Simulation summary

We ran r2SCAN+rVV10 on an isolated Ag adatom on Ru(0001) under 1.5% biaxial tensile strain (remark: the program warned about an electronic state) and found that its distance to the closest Ru atom at the transition state for the easiest surface hop is 2.66 Å, its vertical distance above the clean surface's outermost atom at the saddle of the minimum-barrier hop is 2.24 Å, its Bader charge at the saddle point of the lowest-barrier hop is 0.03 e and its abs(m_s) of the adatom from Hirshfeld partitioning, saddle point of the lowest-barrier hop is 0.00 μB.
We ran harmonic transition-state theory on r2SCAN+rVV10//rev-vdW-DF2 on the reaction CH3CH(CH3)CH3* → CH3CH(CH2)CH3* + H* on Al/Ru-terminated RuAl(110) (remark: the same calculation in rev-vdW-DF2 missed its lab check on barriers; the slab's lower magnetic state isn't used) and found that its base-10 logarithm of the forward reaction rate constant in s⁻¹ at 200 °C is 7.0, its base-10 logarithm of the forward reaction rate constant in s⁻¹ at 300 °C is 8.0, its base-10 logarithm of the forward reaction rate constant in s⁻¹ at 400 °C is 8.7, its log10 of the reverse rate coefficient in s⁻¹ per surface site at 300 °C, for unit coverages of the reacting species is 4.4 and its log₁₀ of the surface reaction probability per collision from the gas phase at 300 °C is -2.0.
When a 3-atom In cluster on bare Si(100), with buckled dimers (p(2×2)) (unreacted with the surface) is calculated with r2SCAN+rVV10 (remark: this method missed its lab check), the energy of the non-flat (heaped or upright) geometry referenced to the flat-lying geometry is 1.62 eV.
We ran r2SCAN+rVV10 on the band of the bend of OH bonded to two Hf (the 2nd highest in wavenumber of 7 such; one mode per cell) at the reacting site before the step O-H* + O-Hf(OH)3* → (O)2Hf(OH)2* + H2O (earlier: HfCl4 binds at O-H and loses Cl as HCl, then H2O replaces the grafted group's Cl with OH, releasing HCl (three times)) on hydroxylated m-HfO2(-111) with 2.3 terminal and 2.3 bridging OH groups per nm² (slab model with a cell area of 1.3 nm²) (remark: not checked against measurements) and found that its per-cell infrared absorption intensity for light polarized normal to the surface is 23 km/mol.